{"formula": "USc3N4", "sg": "I4/mmm, tetragonal", "xc": "DFT (r2SCAN)", "average volume per atom [Å^3/atom]": 12.3}
{"formula": "Co2Rb2O5", "sg": "Cccm, orthorhombic", "xc": "DFT (r2SCAN)", "magnetic moment per atom [μB per atom]": 0.00}
{"formula": "BeTi4Si3", "sg": "I4/mcm, tetragonal", "xc": "DFT (r2SCAN)", "density ρ [g/cc]": 4.16, "formation energy with respect to competing phases [meV per atom]": 113, "crystal binding energy relative to isolated atoms [eV/atom]": 5.19, "N(E_F) [per eV per atom]": 0.62}
{"formula": "UThSb4", "sg": "P4mm, tetragonal", "xc": "r2SCAN+rVV10", "largest atomic magnetic moment [μB]": 2.26, "spontaneous magnetization [T]": 0.00, "spin polarization ratio at the Fermi energy (absolute value) [%]": 0.0, "energy change from FM to the most stable non-FM ordering [meV per magnetic atom]": -111}
{"formula": "HfZr2O5Te", "sg": "P-3m1", "xc": "r2SCAN+rVV10", "ΔH_f [eV/atom]": -3.27}
{"formula": "LiSbS2", "sg": "R-3m, rhombohedral", "xc": "GW (G0W0@r2SCAN)", "calculated band gap [eV]": 1.58}
{"formula": "Lu4W3Mo3O24", "sg": "C2", "xc": "the Bethe-Salpeter equation (on r2SCAN's bands)", "BSE binding energy of the lowest singlet exciton [eV]": 1.185, "first bright exciton energy above S_1 [meV]": 154, "E(first non-dark singlet) − E(S_1) [meV]": 23, "total oscillator strength of the lowest bright exciton [per nm³]": 0.13, "oscillator strength f of the lowest-energy bright exciton, maximized over light polarization [per nm³]": 0.4, "E(S_1) − E(T_1) [meV]": 358.5}
{"formula": "ScLiRb2I6", "sg": "Fm-3m, cubic", "xc": "r2SCAN+rVV10", "density ρ [g/cc]": 4.22, "formation energy with respect to competing phases [meV per atom]": 26, "crystal binding energy relative to isolated atoms [eV/atom]": 3.14}